Calculated properties

* LiSr2SiO4F in P21/m, Pt substituting for Li, 1 in 4: HSE06 ΔE_sub 5.97 eV